According to r2SCAN, a neutral cobalt-site vacancy (site 1 of 2) in cobalt nickel silicide Co$_{3}$NiSi$_{8}$ (C2/m) (36-atom supercell) has a density of states within about 0.4 eV of the Fermi level of 0.226 states/eV per atom.

According to PBE+D3(BJ), a (11-20)-oriented zinc tin nitride surface (R3m) (6.8 Å thick film) has an electron affinity of 5.0 eV.

According to PBEsol, pyrochlore indium germanate has a calculated widest gap near the Fermi level of 0.908 eV and a calculated gap between filled and empty levels of 0.908 eV. Measurements on In2Ge2O7 (C2/m) find a band gap of 4.43 eV.

At the r2SCAN level, substitutional antimony on the tellurium site (site 2 of 2) in ordered Cd$_{0.4}$Zn$_{0.6}$S$_{0.6}$Te$_{0.4}$ (R3m) (on 1 of 8 sublattice sites) (remark: doubtful: the moment doesn't fit the electron count, so bands are partly filled on this k-mesh) shows a net spin moment of the cell of 0.556 μB and a largest spin moment on one atom of 0.103 μB.

At the PBE level, a neutral cadmium-site vacancy in BeCdSi$_{2}$P$_{4}$ (I-4) (32-atom supercell) (remark: doubtful) shows a calculated widest gap near the Fermi level of 1.229 eV.

According to PBE, ordered Sn$_{0.75}$Si$_{0.25}$ (P-4m2) has a lattice constant a of 4.485 Å and a lattice constant c of 6.365 Å.

At the r2SCAN+rVV10 level, a neutral selenium-on-antimony antisite defect (site 3 of 3) in GeBiSb$_{3}$Se$_{7}$ (P3m1) (36 atoms per supercell, pure elements as reference) shows a defect formation energy of 1.6 eV.

At the PBEsol level, a (0001)-oriented intermetallic Fe$_{3}$Ni$_{2}$ surface (R-3m) (4.1 Å thick film) shows a work function of 4.8 eV.

At the PBE level, a (11-20)-oriented α-titanium surface (P6$_{3}$/mmc) (7.3 Å thick film) shows a mean distance to the nearest neighbour of 2.748 Å, a distance between the film's outermost nuclei of 5.637 Å and a shortest distance between two atoms of 2.729 Å.

According to LDA, a (11-20)-oriented AlB2-type scandium diboride surface (10.9 Å thick film) has a density of states within about 0.2 eV of the Fermi level of 0.385 states/eV per atom.

At the PBE level, neutral interstitial hafnium in ordered Hf$_{0.75}$Zr$_{0.25}$O$_{2}$ (Amm2) (24-atom supercell) shows a calculated widest gap near the Fermi level of 2.064 eV and a calculated gap between filled and empty levels of 1.168 eV.

According to PBEsol, the (110) surface of TiNbC2 (P4/mmm) (4.4 Å film) has a density of states within about 0.2 eV of the Fermi level of 0.379 states/eV per atom.